First-principles data

Crystal; Symmetry; Case; Method; Result
KScSe2; -; (11-20) film, about 14 Å thick (on the ordered crystal's own axes); LDA; ionization potential 4.52 eV
MoTa3W3; Cm; Re atom occupying a W lattice site (site 1 of 3), site fraction 1/12; r2SCAN; "lattice constant a 4.592 Å; lattice constant b 3.204 Å; lattice constant c 15.96 Å; mean distance from the doped site to its 14 nearest neighbours 2.945 Å; change in volume per atom -0.248 %"
(10-10)-oriented IrOSc3 surface; R-3c; 7.0 Å thin film; r²SCAN+D3(BJ)-ATM; calculated band gap 0.00 eV
B2FeW2; P4/mbm; C atom occupying a B lattice site, site fraction 1/12; r2SCAN; substitution energy 2.20 eV